crystal & space group & system & functional & remark & result \\
\hline
0.25 ML O(hcp)/Ru(0001) in the (2×2) phase & - & reaction aniline → NHPh* + H* (by N-H scission, on the surface's metal atoms), 1.01 nm² supercell & r2SCAN+rVV10 & - & Bader charge of the reacting N atom at the transition state -1.13 e; Bader charge of the reacting H atom at the transition state 0.07 e \\
reduced-density amorphous InGaZnO4 (ρ = 5.24 g cm⁻³) & - & O atom (neighbours Ga at 1.84 Å (which has 4 O), Ga at 1.93 Å (5 O), In at 2.11 Å (5 O); 2.54 Å from the defect) at an O vacancy holding one H (charge +1; as H on metal; the missing O was bonded to 1 In, 1 Ga and 1 Zn; nearest metals Zn at 1.9 Å, In at 2.2 Å, Zn at 2.7 Å, Ga at 2.9 Å and In at 3.2 Å) & LAK ΔSCF on r2SCAN geometries & not checked against measurements; a learned potential made the glass; without the cell's charged background, about 0.2 eV higher per unit of positive charge & core-level O 1s binding-energy shift (relative to its element's mean in the defect-free film) 0.77 eV \\
rhombohedral yttrium oxide fluoride & R-3m & C_{i} center & DFT-HSE06 & a further charge may be stable; a lower state may be missing; this method missed its lab check & highest stable charge 4 e; lowest stable charge 0.00 e \\
Mo3Al & Pm-3n & off-center C on Mo's site & RPBE + defect scattering theory & not checked against measurements & residual resistivity in the dilute limit 38.9 μΩ cm per at.% \\
gas-phase ion-pair formation e⁻ + ZrCpF3 → ZrF3⁺ + Cp⁻ + e⁻ & - & - & ωB97M-V//ωB97X-D3(BJ) & not checked against measurements & thermochemical threshold energy at 0 K 10.30 eV \\
ABC-type thermal ALD of Rh on Rh(111) (A = Rh(CH2CHCH2)(CO)2, B = O2, C = H2) & - & doses: 10 Pa for 2 s then 100 Pa for 10 s then 100 Pa for 10 s, with 5 s purges & a mean-field microkinetic model on r2SCAN+rVV10//rev-vdW-DF2 (worse than guessing on published processes) & this model missed its lab check; depends on steps whose barriers are unknown; the model has no sink for the precursor's carbon, so any that stays limits growth; the slab's lower magnetic state isn't used & lowest temperature of the ALD window (scanned from 50 to 400 °C) 75 °C \\
SiOCH model surface of methylated a-SiO2 (2.8 Si-CH3/nm², 1.4 OH/nm²) & - & reaction [C4H12NSi]* + CoCp(CO)2 → [C4H12NSi]Co(C5H5)(CO)* + CO (CoCp(CO)2 = dicarbonyl(cyclopentadienyl)cobalt) at a full inhibitor layer of bis(dimethylamino)dimethylsilane (bound by SiMe2(NMe2)2 + H* → SiC4H12N* + C2H7N; 0.7 per nm²), 1.45 nm² supercell & HSE06-D3(BJ)//r2SCAN+rVV10 & not checked against measurements; one patch of a glass that a learned potential made; the slab may have a lower form & reaction energy (from the separated reactants to the adsorbed products) 0.99 eV; reaction energy (from the separated reactants to the separated products) 1.01 eV \\
bilayer of a-Al2O3 on top of a-InGaZnO4 & - & O vacancy (charge +2; 6.4 Å into the amorphous InGaZnO4 from the interface; nearest its centre are O at 1.2 Å, Zn at 2.1 Å and Zn at 2.1 Å) in a stack & PBEsol on HSE06 geometries & atoms' shifts narrowly missed their lab check; one small model of the interface; includes a wider rearrangement of the stack; atoms move off their sites; the defect has rebonded away from its first site & initial-state O 1s binding-energy shift caused by the defect (one atom 3.6 Å from the defect's centre) 0.55 eV; initial-state O 1s binding-energy shift caused by the defect (one atom 3.7 Å from the defect's centre) 0.55 eV; initial-state Ga 2p binding-energy shift caused by the defect (one atom 3.7 Å from the defect's centre) 0.49 eV; initial-state O 1s binding-energy shift caused by the defect (one atom 3.8 Å from the defect's centre) 0.46 eV \\
mono-Cl-terminated Si(100)-(2×1) (one Cl bonded to each dimer atom) & - & etch step (*Ge)2SiCl2 → the surface without it + SiCl2(g) (SiCl2 leaving; once the site has reacted with 1 Cl2; Ge in place of two of the site's Si neighbours), 1.18 nm² surface cell & transition-state theory on RPBE//r2SCAN+rVV10 & r2SCAN+rVV10 missed its lab check on barriers; a lower path may exist; includes the strain of a crowded layer & log10 of the rate constant of crossing the barrier in s⁻¹ (25 °C) 11.8 \\
NH2/NH3-terminated AlN(0001) (3:1, one adsorbate on each top Al atom) & - & C atom (in C2H3O2, which has no bond to the surface; bonded to 2 O and C) of reacted acetic acid (split into C2H3O2 (with no bond to the surface) and H (on N)), θ = 1.00 nm⁻² & r2SCAN+rVV10 & the slab has an unscreened polarization field; other products may be lower & shortest bond length C-O 1.25 Å; longest bond length C-O 1.28 Å; bond length C-C 1.51 Å; height above the adsorbate-free surface's top heavy atom 2.8 Å \\
Ge-terminated Si(001)-(2×1), clean apart from the reaction site, with Ge as the top atomic layer & - & reaction SiH2* → Si* + H2(g) (elimination from an adsorbed fragment; the group's H leaves with one of its own H atoms) bridging neighbouring atoms of two dimers in one row (Ge and Ge), 2.36 nm² surface cell & rev-vdW-DF2//r2SCAN+rVV10 & not checked against measurements; the reference surface relaxed to a lower form & reaction energy (to the separated products) 0.86 eV; reaction energy (to the adsorbed products, before desorption) 0.84 eV; desorption energy of the gaseous product 0.02 eV \\
Gd-doped wurtzite Al0.75Sc0.25N with Gd on 2.08% of cation sites & - & σ = 0, Al35Sc12GdN48 SQS (one configuration), homogeneous P reversal, wurtzite → h-BN-like → inverted wurtzite & HSE06 on r2SCAN+rVV10 geometries & not checked against measurements & switching barrier 125.8 meV per formula unit \\
P substituting for Co at the coincidence interface of Si-terminated CoSi2(111) with β-Si3N4(0001) & - & one solute atom per 0.49 nm², matched at 4:1 surface cells, rotated by 0°, Si3N4 strained by -1.2% and -1.2% & DFT-r2SCAN & not checked against measurements; an idealized interface, with no sites tried inside the Si3N4; the fracture surfaces are metastable & free-surface segregation energy from a substitutional site in bulk CoSi2 (negative if bound) (solute on the CoSi2 fracture surface) -1.14 eV \\
bare Pt(111) slab & - & C atom (in C10H9Ru; bonded to 2 C and Ru, and to Pt of the surface) of the adsorbed product of the step RuCp2 → C10H9Ru* + H* (RuCp2 dissociates at a C-H bond of a ring), θ = 0.94 nm⁻² & RPBE ΔSCF on r2SCAN+rVV10 geometries & its lab check passed, but had no case like this; the program warned about the relaxation's electronic state; the product may have lower forms & core-level C 1s binding energy (from the Fermi level, calibrated to one measured line) 284.30 eV \\
the reaction Ru(tmm)(CO)3(g) + 6 Al(C2H5)3(g) → RuAl6(s) + CH3C(CH2)CH3(g) + 10 C2H4(g) + 8 C2H6(g) + 3 CO(g) & - & tmm: trimethylenemethane & r2SCAN+rVV10//rev-vdW-DF2 & this method missed its lab check, putting depositions too far uphill & electronic reaction energy 2.29 eV; reaction free energy with each gas at 1 bar (200 °C) -7.45 eV; reaction free energy with each gas at 1 bar (300 °C) -9.34 eV; reaction free energy with each gas at 1 bar (400 °C) -11.18 eV \\
ScOsGe & P-62m & r2SCAN structure & HSE06 + Boltzmann transport with a constant relaxation time & the same calculation in r2SCAN missed its lab check on Hall coefficients for a constant mean free path; a component's sign depends on the scattering that is assumed; may not be converged; so anisotropic that a polycrystal's value can lie far from the mean; numerically unsure, as it hardly conducts in one direction & ordinary weak-field Hall coefficient at 295 K (negative if electron-like) (field along a) 8.59 ×10⁻¹⁰ m³/C; ordinary weak-field Hall coefficient at 295 K (negative if electron-like) (field along c) 77.5 ×10⁻¹⁰ m³/C; ordinary weak-field Hall coefficient at 295 K (negative if electron-like) (averaged over directions) 31.6 ×10⁻¹⁰ m³/C \\
atomic H adsorbed on hydroxylated monoclinic HfO2(-111), with 2.3 terminal OH, 2.3 bridging OH and 2.3 H2O per nm² & - & θ = 0.76 nm⁻² & r2SCAN+rVV10 & - & shortest bond from adsorbate H to surface O 0.98 Å \\
isolated neutral Al–Hf diatomic system & - & lowest-energy electronic solution found, classical scattering integral over the repulsive part of the pair potential, energy as ECM & scalar-relativistic PBE0 & not checked against measurements & momentum-transfer cross section (at 100 eV) 3.92 Å²; momentum-transfer cross section (at 300 eV) 2.32 Å²; momentum-transfer cross section (at 1000 eV) 1.18 Å²; momentum-transfer cross section (at 3000 eV) 0.596 Å² \\
Ti single atom + V_Se(top) in free-standing InSe monolayer & - & - & r2SCAN+rVV10 & this method missed its lab check; a lower state that displaces an atom of the sheet isn't counted & binding energy (at its deepest site, against the free atom, positive if bound) 4.21 eV; energy relative to bulk Ti (at its deepest site) 0.67 eV; energy relative to an adatom on the pristine sheet (at its deepest site) -2.61 eV \\
fcc metallic silver & - & Zn_{Ag} center & DFT-r2SCAN & the same calculation in PBEsol missed its lab check & relaxation volume -3.1 Å³; slope of the formation energy with tensile biaxial strain in the (111) plane 22 meV/%; slope of the formation energy with tensile strain under uniaxial stress along [100] 3 meV/% \\
wurtzite GaN & P63mc & interstitial B, charge +3, no free-carrier scattering, 1e20 defects/cm³ & r2SCAN + T-matrix and Boltzmann transport & this method missed its lab check on dopants that give free carriers; the defect's scattering is probably a little low & mean phonon-defect scattering rate (1 THz) 0.45 ns⁻¹; mean phonon-defect scattering rate (1.5 THz) 4.2 ns⁻¹; mean phonon-defect scattering rate (2 THz) 54 ns⁻¹; mean phonon-defect scattering rate (3 THz) 110 ns⁻¹; mean phonon-defect scattering rate (4 THz) 98 ns⁻¹; mean phonon-defect scattering rate (6 THz) 120 ns⁻¹ \\
bare Cu(111) slab & - & I atom (bonded to Hf, and to Cu of the surface; one of 2 alike) of intact adsorbed HfI4, θ = 1.14 nm⁻² & PBEsol ΔSCF on r2SCAN+rVV10 geometries & not checked against measurements & core-level I 3d5/2 binding-energy shift (relative to I bonded to Hf in gaseous HfI4, after adding the adsorbate-free surface's work function) -1.71 eV \\
β-Si3N4(0001) with 6.0 NH2 and 6.0 NH per nm² & - & band of the symmetric C-H stretch of CH2 bonded to two C (mixed with the symmetric C-H stretch of CH3 bonded to C; one mode per cell) at the reacting site after the step N-H* + Si(nPr)Cl3 → N-Si(nPr)Cl2* + HCl, 1.5 nm² cell & rev-vdW-DF2 & the product may have lower forms & mean length of the stretching bonds 1.106 Å \\
SnCl2 → SnCl + Cl (gas phase) & - & - & ωB97M-V//ωB97X-D3(BJ) & not checked against measurements & bond dissociation energy at 0 K 3.91 eV \\
tetragonal (P42/nmc) phase of HfO2 doped with Ba on 9.38% of cation sites, with 4.69% of the O sites vacant for charge compensation & - & zero external stress, random alloy modelled by one Hf29Ba3O61 SQS & r2SCAN+rVV10 & the tetragonal cell is distorted, and is tetragonal only on average & effective coordination number of Ba 7.6; mean bond length of Ba 2.608 Å; effective coordination number of Hf 6.5; mean bond length of Hf 2.130 Å; effective coordination number of O 3.2; mean bond length of O 2.136 Å \\
amorphous indium-gallium oxide (1:1 In:Ga) & - & O atom (bonded to 3 In and 1 Ga; 3.20 Å from the defect) at interstitial H (charge -1; as a hydroxyl; nearest metals Ga at 2.3 Å, In at 2.5 Å, In at 2.7 Å, In at 2.7 Å and In at 2.9 Å) & LAK on r2SCAN geometries & such values missed their lab check; a learned potential made the glass; metals trap two of the electrons, and in HSE06 such forms are almost never as stable as charge +1 & quadrupole coupling C_Q of ¹⁷O 3.66 MHz \\
gas-phase reaction IrHF4 → IrF3 + HF & - & - & transition-state theory on PBE0-D3(BJ) & not checked against measurements; spin-orbit coupling is treated only roughly; a ground state's spin is unsure & log10 of the high-pressure rate constant in s⁻¹ (200 °C) 6.1; log10 of the high-pressure rate constant in s⁻¹ (300 °C) 7.5; log10 of the high-pressure rate constant in s⁻¹ (400 °C) 8.4 \\
one additional F atom incorporated in an amorphous Ti35Al15N50 matrix & - & in one cell, at the highest saddle of the easiest endless path, with nearby atoms Ti 1.91, Al 1.93, Ti 2.41 Å away & DFT-r2SCAN & a learned potential made the glass; no mode is imaginary here, as the unstable one also moves the host & vibrational frequency of F in the fixed host (lowest of three modes) 33 cm⁻¹; vibrational frequency of F in the fixed host (middle of three modes) 379 cm⁻¹; vibrational frequency of F in the fixed host (highest of three modes) 550 cm⁻¹ \\
YAl3N4 & Cm & B_{i} center, ordered phase of the alloy & DD-RSH-CAM & a lower state may be missing; the guest may have taken a host atom's site; this method missed its lab check & transition level above valence band (+3/+1) 3.02 eV; transition level below conduction band (+3/+1) 1.25 eV \\
hydroxyl-covered monoclinic ZrO2(-111) with a bridging OH density of 4.5 × 10¹⁴ cm⁻² & - & O atom (bonded to C; one of 5 alike) of intact adsorbed Mo(CO)6, θ = 0.75 nm⁻² & r2SCAN+rVV10 & - & bond length O-C 1.14 Å; height above the adsorbate-free surface's top heavy atom 5.0 Å \\
polar orthorhombic (Pca21) HfO2 with Pb on 9.38% of the cation sites and compensating vacancies on 4.69% of the O sites & - & zero stress, single Hf29Pb3O61 SQS, homogeneous polarization switching via Pbcm, O ions crossing the cation planes & HSE06 on r2SCAN+rVV10 geometries & - & theoretical band gap (at the transition state) 4.0 eV \\
bare Ru(0001) versus amorphous Si2N2O with 1.7 NH2, 3.4 OH and 3.4 NH per nm² & - & initial uptake of tricarbonyl(trimethylenemethane)ruthenium after the inhibitor aniline (100 Pa; a layer with a one-molecule gap in each cell wherever it stays), precursor supplied at 10 Pa & transition-state theory on rev-vdW-DF2//r2SCAN+rVV10 (no better than guessing on published processes) & this method missed its lab check on sticking probabilities; first steps on ideal surfaces, not a film's selectivity; one patch of a glass that a learned potential made; the limits are for a further step that takes 1 s or no time; the slab has a lower form; this approach missed its lab check on selectivity; uptake on Ru(0001) may be too high & lower limit of log10 of the uptake rate on Ru(0001) over that on Si2N2O (150 °C) 10.3; lower limit of log10 of the uptake rate on Ru(0001) over that on Si2N2O (250 °C) 9.3; lower limit of log10 of the uptake rate on Ru(0001) over that on Si2N2O (350 °C) 8.5; upper limit of log10 of the uptake rate on Ru(0001) over that on Si2N2O (150 °C) 15.0; upper limit of log10 of the uptake rate on Ru(0001) over that on Si2N2O (250 °C) 14.7; upper limit of log10 of the uptake rate on Ru(0001) over that on Si2N2O (350 °C) 13.0 \\